DFT results

MnFe₆PtNi₈ in I4mm, Co dopant on a Fe site (Co_Fe) (site 3 of 6), 16.7% Co by DFT-PBEsol → density of states within about 0.4 eV of the Fermi level 0.994 states/eV per atom, spin polarisation near the Fermi level -19.58 %, net spin moment of the cell 22.72 μB, largest spin moment on one atom 2.922 μB